Calculated properties

With GGA-PBE, we obtain for wurtzite GaN (P63mc) (-0.5% uniaxial strain along [11-20]) an average lateral strain of 0.115 %. With GGA-PBEsol, we obtain for ScIn3O6 (R3) (-1% uniaxial strain along [0001]) an average lateral strain of 0.262 %. Calculations on FeGaMo (I4mm) (uniaxial strain ε = +2.4% along [001]) with GGA-PBEsol (remark: doubtful) yield an average lateral strain of -0.972 %. Calculations on AlGaTi2 (P4/mmm) (uniaxial strain ε = +3% along [110]) with GGA-PBE yield an average lateral strain of -0.869 %. Calculations on Mn8SiZr3 (P3m1) (uniaxial strain ε = -1.2% along [0001]) with GGA-PBEsol yield an average lateral strain of 0.410 %. Calculations on ZnIn2 (I4/mcm) (+1.6% uniaxial strain along [001]) with GGA-PBE yield an average lateral strain of -0.410 %. Calculations on CaLu2ZrCu4 (R-3m) (-0.75% uniaxial strain along [0001]) with GGA-PBE yield an average lateral strain of 0.187 %. With GGA-PBEsol, we obtain for ZnGeSi2N4 (I-4) (-3% uniaxial strain along [001]) an average lateral strain of 1.166 %.